Computed values

DFT-PBEsol run on WAg (Pm-3m), at 9 GPa finished: average volume per atom = 15.4 Å^3/atom
MACE-MPA-0 (machine-learned potential) run on Cs3Tl2GaO6 (C2/m), -0.75% equibiaxial strain in (010) finished: average volume per atom = 17.7 Å^3/atom